Calculated properties

diamond (Fd-3m) with As on 0.781% of the C sites (1.4×10²¹ cm⁻³) (periodic array of neutral dopants, at the undoped r2SCAN lattice, no spin-orbit coupling) was studied in LAK on r2SCAN geometries (remark: not checked against measurements), where its Fermi level relative to the conduction band minimum equals 0.268 eV.

MgZnO2(Pmc21):In_Zn 6.25%, 1.3×10²¹ cm⁻³ (ordered alloy, periodic dopants in charge state q = 0, undoped lattice parameters from r2SCAN, w/o SOC) was studied in HSE06 on r2SCAN geometries (remark: not checked against measurements), where its Fermi level relative to the conduction band minimum equals 1.033 eV.

Within r²SCAN, Bi-substituted Si3Ge (P-4m2, 1.56% of Ge atoms replaced, dopant density 1.9×10²⁰ cm⁻³) (ordered alloy, periodic dopants in charge state q = 0, undoped lattice parameters from r2SCAN, w/o SOC) (remark: not checked against measurements; the sampled k-points may miss some valleys) is found to have a height of the Fermi level above the conduction band bottom in the undoped crystal with the same free-electron density and a uniform neutralising background of 0.225 eV.

Within HSE06 on r2SCAN geometries, ZnO (P63mc) with Ge on 2.78% of the Zn sites (1.2×10²¹ cm⁻³) (periodic array of neutral dopants, at the undoped r2SCAN lattice, site symmetry 3m, no spin-orbit coupling) (remark: not checked against measurements; another form is close in energy, and other methods may prefer it) is found to have a rigid-band Fermi level above the CBM of the pristine host at the same electron density of 1.663 eV and a rigid-band density of states at the Fermi level of the undoped host at the same electron concentration of 2.9e+21 per eV per cm³.

α-Ga2O3 (R-3c) doped with Zr on 1.56% of the Ga sites (6.5×10²⁰ cm⁻³) (periodically repeated neutral dopants, lattice constants fixed at the undoped r2SCAN values, no SOC) was studied in TASK on r2SCAN geometries (remark: not checked against measurements), where its rigid-band Fermi level above the CBM of the pristine host at the same electron density equals 0.822 eV and its rigid-band density of states at the Fermi level of the undoped host at the same electron concentration equals 1.4e+21 per eV per cm³.

Within HSE06 on r2SCAN geometries, N-site-doped InN (P63mc, [O]/([O]+[N]) = 6.25%, N_O = 2.0×10²¹ cm⁻³) (periodically repeated neutral dopants, lattice constants fixed at the undoped r2SCAN values, no SOC) (remark: not checked against measurements) is found to have a Fermi level relative to the conduction band minimum of 2.127 eV.

Within TASK on r2SCAN geometries, MgZnO2(Pmc21):Ga_Zn 12.5%, 2.6×10²¹ cm⁻³ (ordered alloy, periodic dopants in charge state q = 0, undoped lattice parameters from r2SCAN, w/o SOC) (remark: not checked against measurements) is found to have a rigid-band Fermi level above the CBM of the pristine host at the same electron density of 1.484 eV and a rigid-band density of states at the Fermi level of the undoped host at the same electron concentration of 3.4e+21 per eV per cm³.

Within HSE06 on r2SCAN geometries, the F-43m phase of GaSb with Si-for-Ga substitution at 6.25% of the Ga positions (doping level 1.1×10²¹ cm⁻³) (periodically arranged neutral impurities, cell dimensions from r2SCAN+rVV10 for the undoped crystal, no spin-orbit interaction) (remark: not checked against measurements; the sampled k-points may miss some valleys) is found to have a Fermi level relative to the conduction band minimum of 0.669 eV.

Ga-doped Zn2SnO4 (P4122), 12.5% Ga_Zn, 3.1×10²¹ cm⁻³ (r2SCAN cell dimensions of the dopant-free crystal, periodic neutral dopants on 6-coordinate sites with O ligands, local point group 2, spin-orbit effects excluded) was studied in HSE06 on r2SCAN geometries (remark: not checked against measurements; another form is close in energy, and other methods may prefer it), where its height of the Fermi level above the conduction band bottom in the undoped crystal with the same free-electron density and a uniform neutralising background equals 2.056 eV.

Within TASK on r2SCAN geometries, Sn-doped cubic BN (F-43m) with 1.56% of the B sites substituted (1.3×10²¹ cm⁻³) (periodically repeated neutral dopants, lattice constants fixed at the undoped r2SCAN values, no SOC) (remark: not checked against measurements) is found to have a Fermi level relative to the conduction band minimum of 0.481 eV.

Within LAK on r2SCAN geometries, the F-43m phase of BP with Ge-for-B substitution at 3.12% of the B positions (doping level 1.3×10²¹ cm⁻³) (periodically repeated neutral dopants, lattice constants fixed at the undoped r2SCAN values, no SOC) (remark: not checked against measurements) is found to have a Fermi level relative to the conduction band minimum of 0.269 eV.

bromine-doped CdTe (F-43m) with a dopant concentration of 9.0×10²⁰ atoms/cm³ (6.25% of the tellurium replaced) (periodically arranged neutral impurities, cell dimensions from r2SCAN+rVV10 for the undoped crystal, no spin-orbit interaction) was studied in TASK on r2SCAN geometries (remark: not checked against measurements; the sampled k-points may miss some valleys), where its height of the Fermi level above the conduction band bottom in the undoped crystal with the same free-electron density and a uniform neutralising background equals 1.040 eV.

Within TASK on r2SCAN geometries, BAs (F-43m) with Te on 6.25% of the As sites (2.3×10²¹ cm⁻³) (periodic array of neutral dopants, at the undoped r2SCAN lattice, no spin-orbit coupling) (remark: not checked against measurements) is found to have a height of the Fermi level above the conduction band bottom in the undoped crystal with the same free-electron density and a uniform neutralising background of 0.468 eV.

MgZnO2 (Pmc21) with Hf on 3.12% of the Mg sites (6.6×10²⁰ cm⁻³) (ordered alloy, periodic array of neutral dopants, at the undoped r2SCAN lattice, no spin-orbit coupling) was studied in r²SCAN (remark: not checked against measurements), where its rigid-band Fermi level above the CBM of the pristine host at the same electron density equals 1.096 eV and its rigid-band density of states at the Fermi level of the undoped host at the same electron concentration equals 2.3e+21 per eV per cm³.

N-site-doped InN (P63mc, [Te]/([Te]+[N]) = 6.25%, N_Te = 2.0×10²¹ cm⁻³) (periodically repeated neutral dopants, lattice constants fixed at the undoped r2SCAN values, no SOC) was studied in TASK on r2SCAN geometries (remark: not checked against measurements), where its height of the Fermi level above the conduction band bottom in the undoped crystal with the same free-electron density and a uniform neutralising background equals 2.095 eV.

rhenium-doped 2H-MoS2 (P63/mmc) at a doping level of 5.8×10²⁰ atoms/cm³ (3.12% Mo-site substitution) (layered crystal in bulk form, neutral dopant superlattice, r2SCAN+rVV10 cell parameters of the undoped host, SOC excluded) was studied in TASK on r2SCAN+rVV10 geometries (remark: not checked against measurements), where its rigid-band Fermi level above the CBM of the pristine host at the same electron density equals 0.016 eV and its rigid-band density of states at the Fermi level of the undoped host at the same electron concentration equals 9.6e+21 per eV per cm³.

Within TASK on r2SCAN geometries, α-Ga2O3 (R-3c) with Ta on 1.56% of the Ga sites (6.5×10²⁰ cm⁻³) (periodic array of neutral dopants, at the undoped r2SCAN lattice, site symmetry 1, no spin-orbit coupling) (remark: not checked against measurements; another form is close in energy, and other methods may prefer it; dopant states pin the Fermi level, so the carrier count is an estimate) is found to have a rigid-band Fermi level above the CBM of the pristine host at the same electron density of 0.748 eV and a rigid-band density of states at the Fermi level of the undoped host at the same electron concentration of 1.3e+21 per eV per cm³.

Within r²SCAN, InGaZnO4 (space group R3m) doped with 3.1×10²¹ cm⁻³ Ti on 25% of the Zn sites (host crystal with unmixed Ga and Zn layers at its undoped r2SCAN lattice constants, regularly spaced neutral dopants on sites with mirror symmetry only, without spin-orbit effects) (remark: not checked against measurements; another form is close in energy, and other methods may prefer it) is found to have a Fermi level relative to the conduction band minimum of 1.909 eV.

P6_3mc InN with a substitutional S_N concentration of 4.5×10²⁰ cm⁻³ (1.39% of N sites) (periodically repeated neutral dopants, lattice constants fixed at the undoped r2SCAN values, no SOC) was studied in TASK on r2SCAN geometries (remark: not checked against measurements), where its height of the Fermi level above the conduction band bottom in the undoped crystal with the same free-electron density and a uniform neutralising background equals 1.181 eV.

substitutionally S-doped InAlP2 (P-4m2, 1.56% of P sites, 3.4×10²⁰ cm⁻³) (ordered alloy, periodic dopants in charge state q = 0, undoped lattice parameters from r2SCAN, w/o SOC) was studied in r²SCAN (remark: not checked against measurements; the sampled k-points may miss some valleys), where its Fermi level relative to the conduction band minimum equals 0.175 eV.

Within r²SCAN, MgZnO2(Pmc21):Si_Zn 6.25%, 1.3×10²¹ cm⁻³ (ordered alloy, periodic dopants in charge state q = 0, undoped lattice parameters from r2SCAN, w/o SOC) (remark: not checked against measurements) is found to have a rigid-band Fermi level above the CBM of the pristine host at the same electron density of 1.563 eV and a rigid-band density of states at the Fermi level of the undoped host at the same electron concentration of 3.4e+21 per eV per cm³.

β-Ga2O3 (C2/m) with Ta on 8.33% of the Ga sites (3.2×10²¹ cm⁻³) (periodic array of neutral dopants, site beside 6 O, at the undoped r2SCAN lattice, site symmetry m, no spin-orbit coupling) was studied in r²SCAN (remark: not checked against measurements; dopant states pin the Fermi level, so the carrier count is an estimate), where its rigid-band Fermi level above the CBM of the pristine host at the same electron density equals 1.568 eV and its rigid-band density of states at the Fermi level of the undoped host at the same electron concentration equals 2.8e+21 per eV per cm³.

Ia-3 In2O3 with 9.5×10²⁰ Re atoms/cm³ occupying 3.12% of the In positions (r2SCAN cell dimensions of the dopant-free crystal, periodic neutral dopants on 6-coordinate sites with O ligands, local point group -3, spin-orbit effects excluded) was studied in r²SCAN (remark: not checked against measurements), where its height of the Fermi level above the conduction band bottom in the undoped crystal with the same free-electron density and a uniform neutralising background equals 1.212 eV.